formula, case, theory, remark, harmonic vibrational frequency [cm-1]
hydroxylated (101) face of α-cristobalite SiO2 with 4.9 OH nm⁻² present as single silanols, "band of the O-H stretch of weakly hydrogen-bonded OH bonded to Si (one mode per cell) at the reacting site after the step O-HfCl3* + H2Se → O-HfCl2(SeH)* + HCl (earlier: HfCl4 binds at O-H and loses Cl as HCl), 1.6 nm² supercell", DFT-PBEsol, such values missed their lab check in r2SCAN+rVV10; the product may have lower forms, 3198